Computed values

ullmannite-type IrSbSe (001) (6.2 Å thick film) was studied in HSE12, where its electron affinity (EA) equals 4.22 eV.
MgCu2SiSSe3 (010) [Cm, No. 8] (4.0 Å thick film) was studied in HSE06, where its electron affinity (EA) equals 2.90 eV.
Within r2SCAN, scandium(III) telluride (0001) [R-3c, No. 167] (9.9 Å thick film) is found to have an electron affinity (EA) of 4.71 eV.
Within rev-vdW-DF2, a 2D sheet of SnHgSe2 [R3m, No. 160] (1-layer-thick film) (remark: doubtful) is found to have an electron affinity (EA) of 4.71 eV.